Simulation summary

Task: estimate the transition-state theory on optB88-vdW//r²SCAN+rVV10 result for the reaction Y(MeCp)3 → C18H20Y* + H* (by C-H scission, on the surface's metal atoms; Y(MeCp)3 = tris(methylcyclopentadienyl)yttrium) on bare TiN(100) surface (supercell area 1.16 nm², p_gas = 10 Pa) (remark: r2SCAN+rVV10 missed its lab check on sticking probabilities; assumes that the H is carried off).
Answer: log₁₀ of the net reaction rate per surface site (s⁻¹) at 150 °C, side reactions ignored 0.9, log₁₀ of the net reaction rate per surface site (s⁻¹) at 250 °C, side reactions ignored 0.6, log₁₀ of the net reaction rate per surface site (s⁻¹) at 350 °C, side reactions ignored 0.3 and log₁₀ of the net reaction rate per surface site (s⁻¹) at 450 °C, side reactions ignored 0.2

Task: estimate the transition-state theory on rev-vdW-DF2//r²SCAN+rVV10 result for the reaction [C6H5S]* + Hf(NMe2)4 → NMe2* + [C6H5S]Hf(NMe2)3* (Hf(NMe2)4 = tetrakis(dimethylamido)hafnium) at a full inhibitor layer of benzenethiol (bound by PhSH → C6H5S* + ½ H2; 1.9 per nm²) on clean (0001) surface of ruthenium (supercell area 1.57 nm², p_gas = 10 Pa) (remark: not checked against measurements; from a constrained structure, not a true saddle; the product can fall back, so it assumes a further step that takes 1 s; with estimated vibrations).
Answer: log₁₀ of the net reaction rate per surface site (s⁻¹) at 150 °C, side reactions ignored -20.1, log₁₀ of the net reaction rate per surface site (s⁻¹) at 250 °C, side reactions ignored -20.1 and log₁₀ of the net reaction rate per surface site (s⁻¹) at 350 °C, side reactions ignored -20.1